BiGaTe₃ [P2₁/m]; r2SCAN+rVV10 (remark: elastically unstable); density 6.01 g/cm³
TlAgCu₂F₈ [I422]; r2SCAN; formation energy -1.8 eV/atom
CaGa₄Al [P6/mmm]; r2SCAN; states at the Fermi level 0.35 per eV per atom
C6H14N2O2Si [P-1]; r2SCAN+rVV10; computed least direct gap 4.82 eV